DFT results

Compound & Symmetry & Case & Method & Remark & Maximum zone-center phonon frequency (no LO-TO splitting) [1/cm] \\
\hline
FeSiAl & I4mm & - & PET-OMat-S (machine-learned potential) & without LO-TO splitting & 480 \\
Y2LuZn6Al6 & Fmmm & - & PET-OMat-S (machine-learned potential) & without LO-TO splitting & 306 \\
La3Cu & Pnma & - & PET-OMat-S (machine-learned potential) & without LO-TO splitting & 132 \\
MgSnZnSe3 & P3m1 & - & PET-OMat-S (machine-learned potential) & without LO-TO splitting & 241 \\
SmMnGe & P4/nmm & - & MACE-MPA-0 (machine-learned potential) & without LO-TO splitting & 187 \\
LiVPt2 & P4/mmm & - & PBEsol & without LO-TO splitting & 468 \\
Ag2Ni & P-3m1 & - & EAM (force field) & without LO-TO splitting & 207 \\
Mn3Ni5 & Cmmm & - & PET-OMat-S (machine-learned potential) & without LO-TO splitting & 288 \\
Ga2Al5Sb7 & R3m & - & PBEsol & without LO-TO splitting & 327 \\
Ca2MgCu2 & Immm & - & r2SCAN & without LO-TO splitting & 216 \\
Zr2CoPtSi2 & C2/m & - & PET-OMat-S (machine-learned potential) & without LO-TO splitting & 374 \\
Sc6ZrTa & Pmm2 & - & MACE-MPA-0 (machine-learned potential) & without LO-TO splitting & 198 \\
AgNi & P4/mmm & - & EAM (force field) & without LO-TO splitting & 223 \\
C5H5N3O & P-1 & at 4 GPa & rVV10 & without LO-TO splitting & 3445 \\
BeHg3S4 & P-43m & - & PET-MAD-S 1.6 (machine-learned potential) & without LO-TO splitting & 482 \\
Pd4Cu3Pb & I4/mmm & - & PET-MAD-S 1.6 (machine-learned potential) & without LO-TO splitting & 207 \\